Computed values

When the gas-phase dissociation GeH3(OtBu) → GeH2(OtBu) + H is calculated with PBE0-D3(BJ)//ωB97X-D3(BJ) (remark: not checked against measurements), the bond dissociation energy D_0 is 3.34 eV. When the unimolecular gas-phase decomposition of SiCl2(OSiH3) to SiCl2 + SiH3O is calculated with CCSD(T)//ωB97X-D3(BJ) (remark: not checked against measurements), the bond dissociation energy D_0 is 3.84 eV. When the gas-phase dissociation SiF(OH)3 → Si(OH)3 + F is calculated with CCSD(T)//ωB97X-D3(BJ) (remark: not checked against measurements), the bond dissociation energy D_0 is 7.10 eV. We ran r²SCAN-D4//ωB97X-D3(BJ) on the splitting of a free LuOF molecule into neutral LuO and F fragments (remark: not checked against measurements) and found that its bond dissociation energy D_0 is 5.76 eV.